When TiSi2O6 [C2] (+0.8% biaxial strain in the (001) plane) is calculated with DFT (PBEsol), the volume is 15 A^3/atom.

We ran DFT (PBE) on Sn2GeSi3N8 [Pm] (-1.2% uniaxial strain along [001]) and found that its calculated minimum direct band gap is 1.653 eV.

We ran DFT (PBEsol) on Si3C5 [P-43m] and found that its a-axis lattice constant is 4.186 Å, its ρ is 3.267 g/cm^3 and its average nearest-neighbor distance is 1.735 Å.

We ran CHGNet 0.3.0 (machine-learned potential) on Hg2Pr [P6/mmm] (remark: not the ground state) and found that its frequency of the lowest Γ-point optical mode (negative values denote imaginary frequencies) is 11.41 1/cm.

When B2 AlRh [Pm-3m] is calculated with PET-OMat-S (machine-learned potential) (remark: without LO-TO splitting), the maximum zone-center phonon frequency (no LO-TO splitting) is 272 1/cm.

We ran rev-vdW-DF2 on WSTe [Pm] (-1% biaxial strain in the (001) plane) and found that its first-shell Te bond distance (max.) is 2.733 Å and its (001) out-of-plane strain is 0.503 %.

When SnPbO2 [P4mm] is calculated with DFT-LDA, the G_Hill is 22.69 GPa, the VRH Young's modulus is 57.97 GPa, the C11 is 95.66 GPa, the C12 is 84.01 GPa and the C13 is 23.19 GPa.

When Sn2InLiO6 [Pmm2] (-1.5% biaxial strain in the (001) plane) is calculated with DFT (PBEsol), the a-axis lattice constant is 3.401 Å, the unit cell dimension b is 7.805 Å, the lattice parameter c is 5.109 Å, the ρ is 5.573 g/cm^3, the average nearest-neighbor distance is 1.991 Å and the shortest O–neighbor distance in the first coordination shell is 1.903 Å.

We ran r2SCAN meta-GGA on CdSiN2 [R3m] (on the lattice of HgSiN2) and found that its average nearest-neighbor distance is 1.840 Å and its average distance from the Cd site to its 4 nearest neighbors is 2.231 Å.

We ran r2SCAN meta-GGA on TaNF [Cmmm] (remark: doubtful: it includes the strain energy of another functional's geometry) and found that its formation energy is -1.7 eV/atom.

Experimentally, ZnS (sphalerite, F-43m) has a formation enthalpy of -205.98 kJ/mol, or -1.0674 eV/atom (298.15 K). When rock-salt ZnS [Fm-3m] is calculated with DFT (PBEsol), the formation energy is -0.5 eV/atom.

We ran DFT (PBE) on NiRu [R-3m] and found that its a-axis lattice constant is 2.619 Å, its lattice parameter c is 12.62 Å, its ρ is 10.61 g/cm^3, its average nearest-neighbor distance is 2.591 Å, its shortest Ru–neighbor distance in the first coordination shell is 2.591 Å and its first-shell Ru bond distance (max.) is 2.619 Å.

We ran DFT-LDA on PbGeBiAs [R3m] (-1.5% biaxial strain in the (10-10) plane) and found that its volume is 27 A^3/atom.

We ran MACE-MPA-0 (machine-learned potential) on ZrHfPbBaO6 [I-4] and found that its frequency of the lowest Γ-point optical mode (negative values denote imaginary frequencies) is -62.71 1/cm.

We ran DFT (PBE) on TiZrSr2O6 [Pmna] and found that its ρ is 5.154 g/cm^3, its average nearest-neighbor distance is 2.119 Å, its a-axis lattice constant is 5.730 Å, its unit cell dimension b is 8.032 Å, its lattice parameter c is 5.744 Å and its average distance from the Ti site to its 6 nearest neighbors is 2.011 Å.

Measurements on unstrained Cs2SnBr3I3 (cubic, Fm-3m) find a band gap of 1.43 eV. We ran HSE06@PBE on Cs2SnBr3I3 [Fmm2] (-2.4% biaxial strain in the (100) plane) and found that its calculated minimum direct band gap is 1.335 eV.